Computed values

r2SCAN+SOC gives Zr2SSeTe2 (space group #156) (with the lattice vectors of Mo2SSeTe2) a theoretical band gap Eg of 0.00 eV.